Simulation summary

- cubic IrPtBe₂ in Fm3̄m: DFT-r2SCAN magnetic moment 0.00 μB/atom